Computed values

crystal; system; functional; remark; result
Pt substituting for Si near the interface between SiO2 and Si(001); in the silicon, 3.6 Å away from interface 1; TASK; "one site in one model; one charge is only metastable"; "ε(+2/+1) − E_VBM, Si -0.48 eV; ε(+1/0) − E_VBM, Si -0.23 eV; ε(-1/-2) − E_VBM, Si 1.13 eV"
O vacancy near the interface of HfO2/SiO2 on Si(001); depth 0.9 Å into a-HfO2 from the second SiO2–HfO2 interface (interface 3), mixed 2 Hf + 1 Si coordination; TASK; "one site in one model; includes a wider rearrangement of the stack; its rebonding leaves an atom further out short of a bond; not converged with the cell's size; a lower structure may be missing; the same calculation in HSE06 missed its lab check"; ε(+2/0) − E_VBM, Si 0.66 eV